Simulation summary

Task: estimate the r2SCAN result for InAl3N3As in Cm.
Answer: DOS within ~0.2 eV of E_F 0.181 states/eV per atom

Task: estimate the r²SCAN+rVV10 result for Ca2Co3Ag in R-3m.
Answer: DOS within ~0.2 eV of E_F 0.584 states/eV per atom, degree of spin polarisation around E_F -52.64 %, highest spin magnetic moment among all atomic sites 1.663 μ_B and orbital moment m_orb of the most strongly magnetic element 0.074 μ_B

Task: estimate the PBEsol+SOC result for FePS4 in C2/m.
Answer: DOS within ~0.2 eV of E_F 0.344 states/eV per atom, highest spin magnetic moment among all atomic sites 0.998 μ_B and magnitude of the largest atomic orbital magnetic moment 0.043 μ_B

Q: What does r2SCAN give for Mg4CuGa in I422?
A: The DOS within ~0.2 eV of E_F is 0.340 states/eV per atom.

Q: What does AM05 give for Ca4Au4AlCd in Pmmm?
A: The DOS within ~0.2 eV of E_F is 0.531 states/eV per atom.

Task: estimate the SG4 result for NiPtCuAl3 in Pmm2.
Answer: DOS within ~0.2 eV of E_F 0.434 states/eV per atom

Q: What does PBEsol give for CuGeBiSe in R3m?
A: The DOS within ~0.2 eV of E_F is 0.138 states/eV per atom.

Q: What does PBEsol give for Ca2PdAu3In2 in P3m1?
A: The DOS within ~0.2 eV of E_F is 0.474 states/eV per atom, the arithmetic mean of the Voigt and Reuss shear moduli is 29.32 GPa, the E_VRH is 78.68 GPa, the elastic tensor component C11 is 133.2 GPa, the elastic tensor component C12 is 80.56 GPa and the elastic tensor component C13 is 52.20 GPa.

Task: estimate the vdW-DF3-opt1 result for TaHf2S2Se4 in Cm.
Answer: DOS within ~0.2 eV of E_F 0.385 states/eV per atom

Task: estimate the LDA result for Hf3TiC3N in Amm2.
Answer: DOS within ~0.2 eV of E_F 0.204 states/eV per atom

Task: estimate the r²SCAN+SOC result for Nb2CrRu in Fm-3m.
Answer: DOS within ~0.2 eV of E_F 0.406 states/eV per atom

Q: What does r2SCAN give for YZn4Ga2 in Cmmm (at 5 GPa)?
A: The DOS within ~0.2 eV of E_F is 0.262 states/eV per atom, the arithmetic mean of the Voigt and Reuss shear moduli is 52.67 GPa, the E_VRH is 135.9 GPa, the Hill-averaged Poisson ratio is 0.290, the longitudinal wave speed c_L in a polycrystal is 4.960 km/s and the shear sound speed (polycrystalline) is 2.696 km/s.

Task: estimate the r²SCAN+D3(BJ) result for 1T-VSe2 in P-3m1 (at 1.5 GPa).
Answer: DOS within ~0.2 eV of E_F 0.523 states/eV per atom, mean carrier speed at the Fermi energy 1.827 10⁵ m/s, degree of spin polarisation around E_F 81.52 % and highest spin magnetic moment among all atomic sites 1.305 μ_B

Q: What does optPBE-vdW give for HfPdAg in I4mm (-1% uniaxial strain along [110])?
A: The DOS within ~0.2 eV of E_F is 0.398 states/eV per atom, the mean carrier speed at the Fermi energy is 5.138 10⁵ m/s, the strain-induced change in total energy is 1.245 meV atom⁻¹ and the σ_uniaxial (tensile > 0) is -2.169 GPa.

Q: What does HSE06 give for YAg2Ga2 in I4/mmm?
A: The DOS within ~0.2 eV of E_F is 0.388 states/eV per atom.

Task: estimate the vdW-DF-C09 result for CaMgAu2Si2 in P-3m1.
Answer: DOS within ~0.2 eV of E_F 0.331 states/eV per atom

Q: What does r2SCAN give for Ti2IrAl5 in C2/m?
A: The DOS within ~0.2 eV of E_F is 0.479 states/eV per atom, the arithmetic mean of the Voigt and Reuss shear moduli is 72.21 GPa, the E_VRH is 184.8 GPa, the Hill-averaged Poisson ratio is 0.280, the longitudinal wave speed c_L in a polycrystal is 6.417 km/s and the shear sound speed (polycrystalline) is 3.548 km/s.

Q: What does HSE06 give for Cr3Ni in Cmmm?
A: The DOS within ~0.2 eV of E_F is 0.599 states/eV per atom and the mean carrier speed at the Fermi energy is 4.627 10⁵ m/s.

Task: estimate the MVS result for VCu7 in Fm-3m.
Answer: DOS within ~0.2 eV of E_F 0.536 states/eV per atom, degree of spin polarisation around E_F 16.62 % and highest spin magnetic moment among all atomic sites 2.279 μ_B

Q: What does WC give for ZrScC4 in P6/mmm (on the lattice of ZrScB4)?
A: The DOS within ~0.2 eV of E_F is 0.375 states/eV per atom.

Q: What does HISS give for hexagonal palladium silicide (+2% biaxial strain in the (10-10) plane, other dimensions held)?
A: The DOS within ~0.2 eV of E_F is 0.160 states/eV per atom, the strain-induced change in total energy is 13.60 meV atom⁻¹ and the average in-plane stress (σ_xx + σ_yy)/2 (tensile > 0) is 7.377 GPa.

Task: estimate the SCAN result for RuPd5 in C2/m.
Answer: DOS within ~0.2 eV of E_F 1.515 states/eV per atom

Task: estimate the r2SCAN result for CoTi3Cu4 in P4mm (+5.4% shear strain between [110] and [001]).
Answer: DOS within ~0.2 eV of E_F 0.952 states/eV per atom, strain-induced change in total energy 8.675 meV atom⁻¹ and σ_shear 3.938 GPa

Q: What does BEEF-vdW give for TiPtAg2 in P21/m (on the lattice of TiPtCo2)?
A: The DOS within ~0.2 eV of E_F is 0.574 states/eV per atom.

Task: estimate the HISS result for NiSnBi in R-3m.
Answer: DOS within ~0.2 eV of E_F 0.262 states/eV per atom

Task: estimate the r2SCAN result for AuAl in P2_13.
Answer: DOS within ~0.2 eV of E_F 0.170 states/eV per atom

Task: estimate the vdW-DF-C09 result for YHf2Al4 in I4/mmm (+1.6% biaxial strain in the (001) plane).
Answer: DOS within ~0.2 eV of E_F 0.849 states/eV per atom

Task: estimate the mBEEF result for PtAuO2 in P2/m.
Answer: DOS within ~0.2 eV of E_F 0.317 states/eV per atom

Task: estimate the r2SCAN result for Pt2In in P6_3/mmc (at 10 GPa).
Answer: DOS within ~0.2 eV of E_F 0.253 states/eV per atom

Task: estimate the PBEsol result for VCrPt6 in P-6m2 (remark: doubtful: two programs disagree under PBEsol).
Answer: DOS within ~0.2 eV of E_F 1.234 states/eV per atom, degree of spin polarisation around E_F 42.08 % and highest spin magnetic moment among all atomic sites 2.591 μ_B

Task: estimate the HSE06 result for Au2InBi in P4/mmm (-2.25% uniaxial strain along [100], other dimensions held) (remark: doubtful: the k-mesh, or the interpolation on it, may be too coarse).
Answer: DOS within ~0.2 eV of E_F 0.413 states/eV per atom, mean carrier speed at the Fermi energy 9.818 10⁵ m/s, strain-induced change in total energy 2.020 meV atom⁻¹ and σ_uniaxial (tensile > 0) -1.336 GPa

Task: estimate the r2SCAN result for RuNi5 in Amm2 (+3.6% biaxial strain in the (010) plane, other dimensions held).
Answer: DOS within ~0.2 eV of E_F 1.210 states/eV per atom, degree of spin polarisation around E_F -58.03 % and highest spin magnetic moment among all atomic sites 1.174 μ_B